Computed values

ilmenite-type LiNbO3 in R-3; PBEsol+DMFT; maximum dynamically screened moment of a d shell in the paramagnetic state 0.000 μ_B; largest unscreened (instantaneous) d-shell local moment 1.365 μ_B